Calculated properties

Ru(CO)5(a) → Ru(CO)4(a) + CO(a) on oxygen-precovered ruthenium (0001) at 5.0 O nm⁻², supercell area of 1.59 nm²; harmonic transition-state theory on RPBE//rev-vdW-DF2 (remark: may be too fast, as any rise to the separated fragments isn't counted); log10 of the probability of reaction per impinging gas molecule at 300 °C, provided the layer does not block it: 0.0
F transfer to the surface (WF6* → WF5* + F*) on the Si-terminated (112) slab of tetragonal WSi2 with a preadsorbed H layer of 7.2 atoms nm⁻², supercell area of 1.24 nm²; optB88-vdW//rev-vdW-DF2 (remark: the same calculation in rev-vdW-DF2 missed its lab check on clean surfaces' barriers; the layer rearranges into a higher form than its reference, and a lower one may exist; only an estimate, as no saddle converged); transition-state energy relative to the adsorbed reactant: 0.42 eV